{"compound": "GeO2RbTe2Ti4", "space_group": "P4/mmm", "method": "r²SCAN", "modulus of rigidity [GPa]": 33, "elastic modulus [GPa]": 86}
{"compound": "Fe2Pt", "space_group": "I4/mmm", "method": "r²SCAN", "modulus of rigidity [GPa]": 38, "elastic modulus [GPa]": 107}
{"compound": "Ir20Y23", "space_group": "P-1", "method": "r²SCAN", "modulus of rigidity [GPa]": 49, "elastic modulus [GPa]": 129}
{"compound": "MnTiO4", "space_group": "P42/m", "method": "r²SCAN+U", "modulus of rigidity [GPa]": 48, "elastic modulus [GPa]": 128}
{"compound": "AsNThZn", "space_group": "R-3m", "method": "r²SCAN+rVV10", "modulus of rigidity [GPa]": 53, "elastic modulus [GPa]": 138}
{"compound": "Sr6CdZr(BO3)6", "space_group": "R-3", "method": "r²SCAN", "modulus of rigidity [GPa]": 41, "elastic modulus [GPa]": 105}
{"compound": "lithium hydrogen carbonate (LiHCO3)", "space_group": "P-1", "method": "r²SCAN+rVV10", "modulus of rigidity [GPa]": 10, "elastic modulus [GPa]": 27}
{"compound": "ordered K0.5Na0.5NbTe2", "space_group": "P2_1/m", "method": "r²SCAN+rVV10", "modulus of rigidity [GPa]": 26, "elastic modulus [GPa]": 66}
{"compound": "Ga7Ge3N13Zn3", "space_group": "P6_3", "method": "r²SCAN", "modulus of rigidity [GPa]": 106, "elastic modulus [GPa]": 268}
{"compound": "Pt5Ga3", "space_group": "Cmmm", "method": "r²SCAN", "modulus of rigidity [GPa]": 51, "elastic modulus [GPa]": 142}
{"compound": "Fr6AlSb3", "space_group": "P21/m", "method": "r²SCAN+rVV10", "modulus of rigidity [GPa]": 9, "elastic modulus [GPa]": 23}
{"compound": "BeS2Sr", "space_group": "I-42d", "method": "r²SCAN", "modulus of rigidity [GPa]": 27, "elastic modulus [GPa]": 70}